First-principles data

When Ag2PdSn (space group Pm) ([001] axis strained uniaxially by -1%) is calculated with PBEsol, the longest Sn–X distance (X = first-shell neighbor) is 3.127 angstrom and the mean lateral strain ε_lat is 0.374 %.

We ran PBEsol on ordered Sn0.125Ge0.875 (space group Cm) (ε_biax = -2% in the (001) plane) and found that its longest Sn–X distance (X = first-shell neighbor) is 2.600 angstrom and its strain along the (001) plane normal is 1.407 %.

We ran PBE on PbSnSTe (space group C2/m) ([010] axis strained uniaxially by +0.5%) and found that its longest Sn–X distance (X = first-shell neighbor) is 3.224 angstrom and its mean lateral strain ε_lat is -0.165 %.

When ordered Ge0.5Sn0.25Si0.25O2 (space group P1) (ε_biax = -1.5% in the (001) plane) is calculated with PBEsol, the longest Sn–X distance (X = first-shell neighbor) is 1.946 angstrom and the strain along the (001) plane normal is 0.574 %.

We ran r2SCAN on Li7Sn2 (space group Cmmm) and found that its longest Sn–X distance (X = first-shell neighbor) is 3.425 angstrom.

We ran PBE on AuSn8Sb (space group C222) (ε_biax = +4.5% in the (100) plane) and found that its longest Sn–X distance (X = first-shell neighbor) is 3.454 angstrom and its strain along the (100) plane normal is -4.554 %.

We ran PBE on KScSn2O6 (space group Pmm2) (ε_biax = -0.75% in the (010) plane) and found that its longest Sn–X distance (X = first-shell neighbor) is 2.131 angstrom and its strain along the (010) plane normal is 0.436 %.

We ran PBE on Si4Ge3Sn (space group Pm) (-0.75% biaxial strain in the (100) plane) and found that its longest Sn–X distance (X = first-shell neighbor) is 2.641 angstrom and its strain along the (100) plane normal is 0.268 %.

When ordered Sn0.375Ge0.625 (space group Pm) (under 0.5 GPa) is calculated with r2SCAN, the longest Sn–X distance (X = first-shell neighbor) is 2.790 angstrom and the dilatation ΔV/V is -0.858 %.

When ordered Sn0.5Ge0.1Si0.4 (space group Imm2) (ε_biax = -1% in the (001) plane) is calculated with LDA, the longest Sn–X distance (X = first-shell neighbor) is 2.775 angstrom and the strain along the (001) plane normal is 0.889 %.

When ordered Sn0.5Ge0.5O2 (space group Pmn21) ([100] axis strained uniaxially by +0.5%) is calculated with PBE, the longest Sn–X distance (X = first-shell neighbor) is 2.099 angstrom and the mean lateral strain ε_lat is -0.175 %.

When AuInSn3 (space group Cc) (-1.5% uniaxial strain along [001]) is calculated with r2SCAN, the longest Sn–X distance (X = first-shell neighbor) is 3.070 angstrom and the mean lateral strain ε_lat is 0.619 %.

We ran PBE on ordered Cu2Sn0.5Si0.5O4 (space group P2/m) (ε_biax = +1.5% in the (001) plane) and found that its longest Sn–X distance (X = first-shell neighbor) is 2.202 angstrom and its strain along the (001) plane normal is -1.039 %.

When SnSi3CGe3 (space group Pmm2) (ε_biax = -3.6% in the (001) plane) is calculated with r2SCAN, the longest Sn–X distance (X = first-shell neighbor) is 2.559 angstrom and the strain along the (001) plane normal is 2.598 %.

When SnSi2Ge3 (space group Imm2) (ε_biax = -2.4% in the (001) plane) is calculated with PBE, the longest Sn–X distance (X = first-shell neighbor) is 2.649 angstrom and the strain along the (001) plane normal is 1.788 %.

When MgSn5O6 (space group Cm) (+0.8% uniaxial strain along [010]) is calculated with PBE, the longest Sn–X distance (X = first-shell neighbor) is 2.286 angstrom and the mean lateral strain ε_lat is -0.099 %.